Calculated properties

r2SCAN gives lanthanum lutetium gallium garnet (110) (Ia-3d) (remark: perhaps lowered by a distortion) a surface energy of 1.8 J/m2.

r2SCAN gives La2 O4 Sr1 (111) (Fd-3m) a surface energy of 1.0 J/m2.